the aqueous cleavage of the Si-O bond of Si(OH)3-OSi(NH2)3 (a cluster model of silicon oxynitride) by F⁻, 3 further explicit waters, etchant at 1 mol/L, associative path by ωB97M-V/SMD//B3LYP-D4 (remark: this method missed its lab check; the change with temperature is unreliable) → Gibbs free energy of activation ΔG‡ at 80 °C for the greatest climb from the reactants or any previously reached minimum 71.9 kJ/mol, log10 of the per-bond transition state theory rate in s⁻¹ at 80 °C in 1 M etchant 2.2
RuSi in Pm-3m, interstitial Zn by RPBE on r²SCAN geometries (remark: not checked against measurements; it pushes an atom of Si off its site) → dissolution energy of Zn, referenced to bulk Zn 6.08 eV
4H-SiC(0001) surface with each topmost Si atom terminated by one H atom, etch step (*C)3Si(OH) + H2O(g) + H2O(g) → (*C)2Si(OH)2 + *CH + H2O(g) (H2O breaking the Si-C back bond, with a second H2O as the proton's relay), 0.98 nm² cell by r²SCAN+rVV10 (remark: on the hexagonally stacked one of this polytype's two terraces) → theoretical Eg of the thin slab before reaction, surface states included 2.82 eV
monoclinic HfO₂ in P2₁/c, H–Sn complex (Hᵢ–Sn_Hf), net spin 0 μB at charge -1 and 1 μB at charge -2, in a metastable form at charge -2 by r²SCAN (remark: one charge is never the lowest (negative U); the pair isn't bound at some charges; such values missed their lab check) → relaxation energy in charge state -1, from the equilibrium geometry of charge state -2 1.17 eV, Huang–Rhys factor S for relaxation in charge state -1 from the geometry of charge state -2 22, ħω_eff, charge state q = -1, along the -1/-2 configuration coordinate 47 meV, ħω_eff, charge state q = -2, along the -1/-2 configuration coordinate 38 meV
zircon-type HfSiO₄, Zn on the Hf site (ZnHf), charge -1, spin 1/2, about Cs symmetry, nucleus: O with 1 Si at 1.57 Å and 1 Hf at 2.09 Å, 2.54 Å from the atom with the most spin by DD-PBE0 on HSE06 geometries (remark: this charge is never the stable one; the sign means little, as η is near 1) → nuclear quadrupole coupling constant of ¹⁷O 3.19 MHz
cubic Y₂O₃ in Ia3̄, O–Al complex (Oᵢ–Al_Y), charge +2, C1 symmetry, atom: the defect's O, with 2 O, 1 Al and 1 Y as neighbours by r²SCAN → on-site IFC along the stiffest principal axis (rest of the lattice fixed) 29.3 eV/Å², middle eigenvalue of the on-site force-constant matrix with all other atoms held fixed 14.6 eV/Å², self-force constant along the softest principal axis with the rest of the lattice frozen 7.75 eV/Å²
alpha-Al₂O₃, Mo interstitial (Moᵢ), charge +2, spin 1, about S6 symmetry, nucleus: O with 4 Al at 1.81 to 1.98 Å, 4.47 Å from the atom with the most spin, mean of 6 alike by PBEsol on HSE06 geometries → a_iso(¹⁷O) -0.32 MHz, uniaxial hyperfine constant b of the oxygen-17 nucleus (A∥ = a + 2b) -0.18 MHz, nuclear quadrupole coupling constant of ¹⁷O 2.08 MHz, Voronoi spin population of the atom 0.001 electrons
Al(N(CH₃)₂)2(Me-AMD) adsorbed on the Al/Ir-terminated IrAl(110) surface, Me-amd: N,N'-dimethylacetamidinate by detailed balance with unit sticking on r²SCAN+rVV10//rev-vdW-DF2 (remark: the same calculation in rev-vdW-DF2 missed its lab check on binding energies) → log10 of the thermal desorption rate constant k_des in s⁻¹ at 400 °C 0.6
wz-AlN:Zn,Zr with 8.33% Zn and 8.33% Zr as percentages of all cation sites, (0001) film at +1% biaxial strain, one quasi-random Al40Zn4Zr4N48 cell, uniform polarization reversal through the layered hexagonal structure by HSE06 on r²SCAN+rVV10 geometries → theoretical bandgap (at the transition state) 2.92 eV
a-InGaZnO (In:Ga:Zn = 3:2:1), O atom (bonded to 3 In and 1 Zn at 2.04 to 2.26 Å), defect-free, quenched sample 6 by r²SCAN with semicore states (remark: such values missed their lab check; a learned potential made the glass; the sign means little, as η is near 1) → oxygen-17 quadrupolar coupling C_Q 1.91 MHz
AlF₃* → AlF₂* + F* on Rh(100) by rev-vdW-DF2 (remark: this method missed its lab check) → activation energy from the adsorbed reactant 0.88 eV, transition-state level on the energy profile, with the gas-phase reactant as zero -0.45 eV
subsurface O interstitial in Pt(111), the most weakly bound atom of an adsorbed layer of 10.6 O atoms/nm² (5 per cell), with the others left on the surface, most stable site up to 2.15 Å deep by rev-vdW-DF2 (remark: the layer reconstructs the surface, and other reconstructions may be lower) → height of O relative to the top atomic plane of the clean surface -0.46 angstrom, distance from the oxygen atom to its nearest platinum neighbor 1.99 angstrom, distance d_O–O to the nearest neighbouring O of the overlayer 2.57 angstrom, net charge on oxygen (Bader partitioning) -0.70 e
(101) face of α-cristobalite SiO₂ carrying 4.9 OCH₃ per nm², etch step (*O)3Si(OCH3) + HF(g) + HF(g) → (*O)3SiF + CH3OH(g) + HF(g) (HF replacing OCH3, with a second HF as the proton's relay), 1.63 nm² cell by r²SCAN+rVV10 → zero-point energy correction to the barrier relative to the adsorbed reactant 0.01 eV, ZPE correction to the transition-state energy relative to the separated reactants 0.16 eV, zero-point energy correction to the co-adsorption energy of the two reactant molecules 0.15 eV, zero-point energy correction to the reaction energy from separated reactants to separated products 0.05 eV
[Ce(C₄H₅NO₄)(H₂O)₆]⁺ dissolved in water, tricapped trigonal prismatic, doublet, ligand bound by 1 amine N and 2 carboxyl O; ligand, in any protonation state: iminodiacetate by ωB97M-V/SMD//B3LYP-D4 with no outer waters (remark: a structure keeps a stray imaginary mode) → HOMO eigenvalue -8.633 eV, lowest virtual orbital energy εL (possibly a diffuse state) 0.313 eV, continuum solvation energy -623.6 kJ/mol, dipole moment (origin at the center of mass) 33.52 D
a-InGaZnO (In:Ga:Zn = 4:1:1), In atom (bonded to 6 O; 2.92 Å from the defect) at an O vacancy with one H 2.6 Å away (charge -1; as H on metal; the missing O was bonded to 3 In and 1 Zn; the metals nearest to the vacant site are Ga at 1.7 Å, In at 1.7 Å, In at 2.5 Å, In at 2.9 Å and Zn at 3.2 Å) by HSE06 on r²SCAN geometries (remark: such values missed their lab check, which had only other elements; a learned potential made the glass; metals trap two of the electrons, and in HSE06 such forms are almost never as stable as charge +1) → indium-115 quadrupolar coupling C_Q 88 MHz
amorphous InZnO_x (In/Zn = 5/1), O atom (of a hydroxyl; neighbours In at 2.26 Å (which has 6 O), In at 2.38 Å (6 O), In at 2.46 Å (6 O); H at 0.970 Å; 0.97 Å from the defect) at interstitial H (charge -1; as a hydroxyl; nearest metals In at 2.5 Å, In at 2.5 Å, In at 2.6 Å, In at 2.9 Å and In at 2.9 Å) by r²SCAN ΔSCF (remark: a learned potential made the glass; the structure isn't a minimum in HSE06; it may ionize in a larger cell; metals trap two of the electrons, and in HSE06 such forms are almost never as stable as charge +1; includes a lasting rearrangement of the glass; without the cell's charged background, about 0.2 eV higher per unit of positive charge) → EB(O 1s) − ⟨EB(O 1s, defect-free film)⟩ 1.30 eV